Computed values

Crystal, Case, Theory, Remark, Result
gas-phase abstraction Ir(EtCp)(CO)2 + Cl → Ir(cyclo[C(CHCH3)CHCHCHCH])(CO)2 + HCl, -, PW6B95-D3(BJ)//ωB97X-D3(BJ), the same calculation in ωB97M-V missed its lab check on transition metals' reaction enthalpies, reaction enthalpy at 298 K -68.8 kJ/mol
an extra La atom in silicon-rich hydrogenated amorphous silicon nitride (SiN:H) with 13% H, Fermi level at mid-gap, PBEsol on r²SCAN geometries, not checked against measurements; the glass is a bond-switching model, most stable charge state 1 e